Calculated properties

According to BEEF-vdW on rev-vdW-DF2 geometries, an ordered monolayer of the silanetriol C2H8O3Si (O-H* + R-Si(OH)3 → O-Si(OH)2R* + H2O, R = ethyl) on OH-saturated 4H-SiC(0001), each outermost Si carrying one OH (molecular coverage 4.07 nm⁻², 1 per periodic cell) (remark: not checked against measurements; on the hexagonally stacked one of this polytype's two terraces; the silanes aren't cross-linked) has a reaction energy per molecule relative to the uncoated surface and gas-phase molecules (negative = favorable) of -0.06 eV.